Task: estimate the hybrid DFT (HSE06) result for Mg3HfTa6O20 (Cmm2).
Answer: net moment 0.00 μB per atom

Q: What does DFT (r2SCAN) give for NaBiSiO5 (C2/c)?
A: The net moment is 0.00 μB per atom.

Task: estimate the DFT (r2SCAN) result for LiTi2TaN4 (Pmma).
Answer: net moment 0.00 μB per atom

Task: estimate the DFT (PBEsol) result for Ti9VB2Sb6 (P312).
Answer: net moment 0.00 μB per atom

Task: estimate the DFT (r2SCAN) result for TiFeCuSb (F-43m).
Answer: net moment 0.00 μB per atom

Task: estimate the DFT (r2SCAN) result for Ba2SrB6S12 (R-3).
Answer: net moment 0.00 μB per atom

Q: What does r2SCAN+rVV10 give for KBa3Cu3P3 (R3m)?
A: The net moment is 0.00 μB per atom.

Task: estimate the HSE06+D3 result for Cu2Al2TeSe3 (Fmm2).
Answer: net moment 0.00 μB per atom

Task: estimate the r2SCAN+rVV10 result for In3TaTe4 (Pnma).
Answer: net moment 0.00 μB per atom

Q: What does DFT (PBEsol) give for Rb3Y18Sn4Se17 (C2/m)?
A: The net moment is 0.00 μB per atom.

Q: What does DFT (r2SCAN) give for CuMg2ScO4 (P-3m1)?
A: The net moment is 0.00 μB per atom.

Q: What does r2SCAN+rVV10 give for cadmium telluride (CdTe) (Pa-3)?
A: The net moment is 0.00 μB per atom.

Task: estimate the DFT (PBEsol) result for LaZr2N3 (Immm).
Answer: net moment 0.00 μB per atom

Task: estimate the DFT (r2SCAN) result for Ba2Sc2O5 (P4/mmm).
Answer: net moment 0.00 μB per atom

Task: estimate the DFT (r2SCAN) result for Y7Co6Al5 (Pmc21).
Answer: net moment 0.00 μB per atom

Q: What does r2SCAN+rVV10 give for W3TeS5 (Pm)?
A: The net moment is 0.00 μB per atom.